Calculations on CdAl2O4 (space group Pnma) with G0W0 with spin-orbit coupling yield a theoretical band-gap energy of 5.22 eV. Calculations on AlSi2C2N (space group Cmc21) with DFT-r2SCAN yield a bulk modulus B of 220 GPa. Calculations on Fe11V2O4(PO4)7 (space group P1) with r2SCAN+U yield a highest magnetic moment on any atom of 3.50 Bohr magnetons, a μ_0M_s of 0.02 T and an energetic preference for ferromagnetism over the lowest-lying alternative ordering of -14.7 meV per magnetic atom. Calculations on MgGaAlO4 (space group Imma) with DFT-HSE06 yield a theoretical direct band gap of 5.47 eV. With r2SCAN+rVV10, we obtain for Rb2Bi2Hf3S10 (space group P42/m) an atomic volume of 29.9 Å3/atom. Calculations on the (211) face of B2 ScIr (space group Pm-3m) with DFT-r2SCAN yield a surface energy γ of 2.27 J/m^2. Calculations on Cu11Au7Si2 (space group Cm) with DFT-r2SCAN yield a total magnetic moment per atom of 0.00 μ_B/atom. With DFT-HSE06, we obtain for Cs2NdCl5 (space group Pnma) (remark: 4f levels left out) a theoretical band-gap energy of 5.90 eV. Calculations on Ba4Zr3TeO12 (space group Im-3m) with DFT-r2SCAN yield a total magnetic moment per atom of 0.00 μ_B/atom. With band alignment (HSE06, as a correction to r2SCAN+rVV10), we obtain for the (11-20) face of GeSi11C12 (space group P3m1) a band-edge margin for hydrogen production at pH 7 with the HSE06 hybrid functional of 0.84 eV, a VBM offset below the O₂/H₂O redox level at pH 7 (HSE06) of 1.01 eV and a lower of the HER and OER driving forces at pH 7 for the most stable facet (HSE06) of 0.84 eV. With DFT-r2SCAN, we obtain for Li7SrCo10Al12 (space group Amm2) a crystallographic density Dx of 3.93 g/cm3, a formation energy with respect to competing phases of 41 meV atom⁻¹, a cohesive energy of the solid of 3.79 eV atom⁻¹ and an electronic DOS g(EF) of 0.32 per eV per atom. Calculations on Sn7Te8 (space group P4/mmm) with r2SCAN+rVV10 yield a total magnetic moment per atom of 0.00 μ_B/atom.